Calculated properties

crystal & system & theory & remark & shortest Ni-N distance to the leaving ligand in the reactant [Å] & longest Ni-N distance to the leaving ligand in the reactant [Å] & total Wiberg-Mayer bond order to the leaving ligand & Bader charge on the leaving ligand in the reactant [e] & electronic dissociation energy to unrelaxed fragments [kJ/mol] \\
\hline
gas-phase reaction Ni(iPr-fmd)2 → Ni(iPr-fmd) + iPr-fmd & iPr-fmd: N,N'-diisopropylformamidinato & PBE0-D3(BJ) & a ground state's spin is unsure & 1.923 & 1.927 & 0.82 & -0.48 & 399 \\